Computed values

Task: estimate the DFT (r2SCAN) result for Ru at the Al position (Ru_Al) in beta-nickel monoaluminide (remark: not checked against measurements).
Answer: one third of the trace of the isotropic elastic dipole tensor, Tr(P)/3 (positive if the defect expands the lattice) 1.7 eV

Q: What does RPBE give for N at the C position (N_C) in B1 titanium carbide (remark: not checked against measurements)?
A: The one third of the trace of the isotropic elastic dipole tensor, Tr(P)/3 (positive if the defect expands the lattice) is -1.9 eV.

Task: estimate the DFT (r2SCAN) result for interstitial Ti in diamond-cubic Ge (space group Fd-3m) (in the lowest form on its migration path) (remark: this method missed its lab check).
Answer: diagonal component of the isotropic elastic dipole tensor, P_11 = P_22 = P_33 (charge state +1, E_F at VBM, positive for lattice expansion) 6.5 eV

Task: estimate the RPBE result for substitutional Rh (Rh_Au) in fcc gold (remark: the same calculation in PBEsol missed its lab check).
Answer: one third of the trace of the isotropic elastic dipole tensor, Tr(P)/3 (positive if the defect expands the lattice) -3.3 eV

Task: estimate the RPBE result for substitutional Co (Co_Ag) in face-centered cubic silver (remark: the same calculation in PBEsol missed its lab check).
Answer: one third of the trace of the isotropic elastic dipole tensor, Tr(P)/3 (positive if the defect expands the lattice) -2.7 eV

Q: What does DFT (r2SCAN) give for In on Co's site in fluorite-type CoSi2 (space group Fm-3m) (remark: not checked against measurements)?
A: The one third of the trace of the isotropic elastic dipole tensor, Tr(P)/3 (positive if the defect expands the lattice) is 23.1 eV.

Q: What does RPBE give for substitutional Ir (Ir_Ta) in bcc tantalum (remark: the same calculation in PBEsol missed its lab check)?
A: The one third of the trace of the isotropic elastic dipole tensor, Tr(P)/3 (positive if the defect expands the lattice) is -6.5 eV.

Q: What does DFT (r2SCAN) give for interstitial vanadium in diamond cubic silicon (space group No. 227) (energetically preferred configuration in each charge state) (remark: the spin is unsure)?
A: The diagonal component of the isotropic elastic dipole tensor, P_11 = P_22 = P_33 (charge state +1, E_F at VBM, positive for lattice expansion) is 3.8 eV.

Task: estimate the DFT-PBEsol result for interstitial O in zinc-blende ZnS (space group F-43m) (in the lowest form on its migration path) (remark: not checked against measurements).
Answer: diagonal component of the isotropic elastic dipole tensor, P_11 = P_22 = P_33 (charge state -2, E_F at VBM, positive for lattice expansion) 4.7 eV

Task: estimate the DFT (r2SCAN) result for interstitial Co (Coᵢ) in zinc-blende Si₀.₅Ge₀.₅ (ordered alloy, lowest-energy configuration along the migration path) (remark: a rival form or path lies close; not checked against measurements).
Answer: diagonal component of the isotropic elastic dipole tensor, P_11 = P_22 = P_33 (charge state +1, E_F at VBM, positive for lattice expansion) 2.5 eV

Q: What does DFT (r2SCAN) give for substitutional Cr (Cr_Cu) in fcc copper (remark: the same calculation in PBEsol missed its lab check)?
A: The one third of the trace of the isotropic elastic dipole tensor, Tr(P)/3 (positive if the defect expands the lattice) is 4.0 eV.

Task: estimate the RPBE result for In at the Al position (In_Al) in B2 ruthenium aluminide (remark: not checked against measurements).
Answer: one third of the trace of the isotropic elastic dipole tensor, Tr(P)/3 (positive if the defect expands the lattice) 9.0 eV

Task: estimate the RPBE result for Ge at the Ta position (Ge_Ta) in B1 tantalum carbide (remark: not checked against measurements).
Answer: one third of the trace of the isotropic elastic dipole tensor, Tr(P)/3 (positive if the defect expands the lattice) 1.4 eV

Task: estimate the DFT (r2SCAN) result for vanadium at the Ti position in delta-titanium nitride (remark: not checked against measurements).
Answer: one third of the trace of the isotropic elastic dipole tensor, Tr(P)/3 (positive if the defect expands the lattice) -1.4 eV

Q: What does DD-r2SCAN give for an As-on-B antisite defect (As_B) in cubic boron arsenide (space group No. 216) (energetically preferred configuration in each charge state) (remark: not checked against measurements)?
A: The one third of the trace of the isotropic elastic dipole tensor, Tr(P)/3, in the 0 charge state (positive if the defect expands the lattice) is 16.3 eV.

Q: What does DFT-PBEsol give for interstitial Cu (Cuᵢ) in zinc-blende aluminum arsenide (lowest-energy state along the hop path) (remark: not checked against measurements)?
A: The diagonal component of the isotropic elastic dipole tensor, P_11 = P_22 = P_33 (charge state +1, E_F at VBM, positive for lattice expansion) is 2.4 eV.

Task: estimate the DFT-PBEsol result for Y on Mo's site in Mo (space group Im-3m) (remark: this method missed its lab check).
Answer: one third of the trace of the isotropic elastic dipole tensor, Tr(P)/3 (positive if the defect expands the lattice) 12.1 eV

Q: What does DFT (r2SCAN) give for interstitial B (Bᵢ) in MgO (magnesium oxide) (space group No. 225) (lowest-energy state along the hop path) (remark: not checked against measurements)?
A: The diagonal component of the isotropic elastic dipole tensor, P_11 = P_22 = P_33 (charge state +3, E_F at VBM, positive for lattice expansion) is 17.9 eV.

Q: What does DFT (r2SCAN) give for B at the Ga position (B_Ga) in zinc-blende gallium arsenide (space group No. 216) (energetically preferred configuration in each charge state)?
A: The one third of the trace of the isotropic elastic dipole tensor, Tr(P)/3, in the 0 charge state (positive if the defect expands the lattice) is -9.7 eV.

Q: What does RPBE give for substitutional W (W_Rh) in face-centered cubic rhodium (remark: the same calculation in PBEsol missed its lab check)?
A: The one third of the trace of the isotropic elastic dipole tensor, Tr(P)/3 (positive if the defect expands the lattice) is 2.6 eV.

Q: What does DFT-PBEsol give for substitutional Si (Si_Al) in face-centered cubic aluminum (remark: this method missed its lab check)?
A: The one third of the trace of the isotropic elastic dipole tensor, Tr(P)/3 (positive if the defect expands the lattice) is -1.3 eV.

Q: What does RPBE give for substitutional Nb (Nb_W) in bcc tungsten (remark: the same calculation in PBEsol missed its lab check)?
A: The one third of the trace of the isotropic elastic dipole tensor, Tr(P)/3 (positive if the defect expands the lattice) is 3.0 eV.

Q: What does DFT (r2SCAN) give for substitutional Li (Li_Ir) in fcc iridium (remark: the same calculation in PBEsol missed its lab check)?
A: The one third of the trace of the isotropic elastic dipole tensor, Tr(P)/3 (positive if the defect expands the lattice) is -6.2 eV.

Q: What does hybrid DFT (HSE06) give for substitutional N (N_C) in diamond (carbon) (energetically preferred configuration in each charge state)?
A: The diagonal component of the isotropic elastic dipole tensor, P_11 = P_22 = P_33 (charge state +1, E_F at VBM, positive for lattice expansion) is -1.0 eV.

Q: What does DFT (r2SCAN) give for Ni on B's site in BN (space group F-43m) (in its lowest form at each charge) (remark: not checked against measurements)?
A: The one third of the trace of the isotropic elastic dipole tensor, Tr(P)/3, in the 0 charge state (positive if the defect expands the lattice) is 20.9 eV.

Task: estimate the RPBE result for Hf at the Sc position (Hf_Sc) in L12 scandium trialuminide (space group No. 221) (remark: not checked against measurements).
Answer: one third of the trace of the isotropic elastic dipole tensor, Tr(P)/3 (positive if the defect expands the lattice) -0.9 eV

Task: estimate the DD-r2SCAN result for a P-on-Ga antisite defect (P_Ga) in zinc-blende gallium phosphide (space group No. 216) (energetically preferred configuration in each charge state) (remark: not checked against measurements).
Answer: diagonal component of the isotropic elastic dipole tensor, P_11 = P_22 = P_33 (charge state +2, E_F at VBM, positive for lattice expansion) -1.0 eV

Q: What does DFT-PBEsol give for Hf on Pt's site in Pt (space group Fm-3m) (remark: this method missed its lab check)?
A: The one third of the trace of the isotropic elastic dipole tensor, Tr(P)/3 (positive if the defect expands the lattice) is 6.3 eV.

Q: What does RPBE give for substitutional Be (Be_Fe) in alpha-iron (remark: this method missed its lab check)?
A: The one third of the trace of the isotropic elastic dipole tensor, Tr(P)/3 (positive if the defect expands the lattice) is -1.2 eV.

Task: estimate the hybrid DFT (HSE06) result for B at the In position (B_In) in ZB indium phosphide (energetically preferred configuration in each charge state).
Answer: one third of the trace of the isotropic elastic dipole tensor, Tr(P)/3, in the 0 charge state (positive if the defect expands the lattice) -16.4 eV

Q: What does DFT (r2SCAN) give for W at the Si position (W_Si) in 3C-silicon carbide (energetically preferred configuration in each charge state) (remark: not checked against measurements)?
A: The diagonal component of the isotropic elastic dipole tensor, P_11 = P_22 = P_33 (charge state +2, E_F at VBM, positive for lattice expansion) is 8.2 eV.

Q: What does RPBE give for vanadium (V, which isn't a vacancy) on Ni's site in Ni (space group Fm-3m) (remark: this method missed its lab check)?
A: The one third of the trace of the isotropic elastic dipole tensor, Tr(P)/3 (positive if the defect expands the lattice) is 1.4 eV.